Simulation summary

| Crystal | Space group | Case | Functional | Remark | Result |
|---|---|---|---|---|---|
| Mg3NF3 | Pm-3m, #221 | conduction electrons | r2SCAN + spin-orbit coupling | - | Seebeck coefficient α for a doping density of 1e+18/cm³ at 600 K -469 μV/K; Seebeck coefficient α for a doping density of 1e+19/cm³ at 600 K -274 μV/K; Seebeck coefficient α for a doping density of 1e+20/cm³ at 600 K -107 μV/K |
| Pt2AgSe3 | P-3m1, #164 | conduction electrons | HSE06 + spin-orbit coupling | - | Seebeck coefficient α for a doping density of 1e+18/cm³ at 600 K -498 μV/K; Seebeck coefficient α for a doping density of 1e+19/cm³ at 600 K -394 μV/K; Seebeck coefficient α for a doping density of 1e+20/cm³ at 600 K -212 μV/K; Seebeck coefficient α for a doping density of 1e+21/cm³ at 600 K -70 μV/K |
| BaSrAg2Se2F2 | P4mm | holes | r2SCAN + spin-orbit coupling | - | Seebeck coefficient α for a doping density of 1e+18/cm³ at 600 K 640 μV/K; Seebeck coefficient α for a doping density of 1e+19/cm³ at 600 K 442 μV/K; Seebeck coefficient α for a doping density of 1e+20/cm³ at 600 K 252 μV/K; Seebeck coefficient α for a doping density of 1e+21/cm³ at 600 K 102 μV/K |
| AsS2 | C2 | electrons | r2SCAN + spin-orbit coupling | - | Seebeck coefficient α for a doping density of 1e+18/cm³ at 600 K -650 μV/K; Seebeck coefficient α for a doping density of 1e+19/cm³ at 600 K -454 μV/K; Seebeck coefficient α for a doping density of 1e+20/cm³ at 600 K -268 μV/K; Seebeck coefficient α for a doping density of 1e+21/cm³ at 600 K -122 μV/K |
| Sr2CrN3 | P-1 | holes | HSE06 + spin-orbit coupling | - | Seebeck coefficient α for a doping density of 1e+18/cm³ at 600 K 764 μV/K; Seebeck coefficient α for a doping density of 1e+19/cm³ at 600 K 565 μV/K; Seebeck coefficient α for a doping density of 1e+20/cm³ at 600 K 367 μV/K; Seebeck coefficient α for a doping density of 1e+21/cm³ at 600 K 165 μV/K |
| NaCl-type ScSb | - | holes in the valence band | HSE06 + spin-orbit coupling | - | Seebeck coefficient α for a doping density of 1e+18/cm³ at 600 K -11 μV/K; Seebeck coefficient α for a doping density of 1e+19/cm³ at 600 K -11 μV/K; Seebeck coefficient α for a doping density of 1e+20/cm³ at 600 K -10 μV/K; Seebeck coefficient α for a doping density of 1e+21/cm³ at 600 K -2 μV/K |
| SnCu2SeS2 | Cmc21, #36 | holes in the valence band | r2SCAN + spin-orbit coupling | The undoped crystal's own electrons and holes change the coefficient by 10 μV/K or more up to 10¹⁹ per cm³ at 300 K, up to 10²⁰ at 600 K and up to 10²⁰ at 900 K, and the second set's often at heavier doping and lower temperature too. Those values, of which some even have their sign reversed, hang on the gap, and on giving electrons and holes the same relaxation time. r2SCAN usually makes a gap too narrow. HSE06 gives these bands a gap of 0.60 eV | Seebeck coefficient α for a doping density of 1e+18/cm³ at 600 K -53 μV/K; Seebeck coefficient α for a doping density of 1e+19/cm³ at 600 K -11 μV/K; Seebeck coefficient α for a doping density of 1e+20/cm³ at 600 K 202 μV/K; Seebeck coefficient α for a doping density of 1e+21/cm³ at 600 K 120 μV/K |
| ZrSr4N4 | P-1, #2 | holes in the valence band | HSE06 + spin-orbit coupling | - | Seebeck coefficient α for a doping density of 1e+18/cm³ at 600 K 705 μV/K; Seebeck coefficient α for a doping density of 1e+19/cm³ at 600 K 507 μV/K; Seebeck coefficient α for a doping density of 1e+20/cm³ at 600 K 311 μV/K; Seebeck coefficient α for a doping density of 1e+21/cm³ at 600 K 130 μV/K |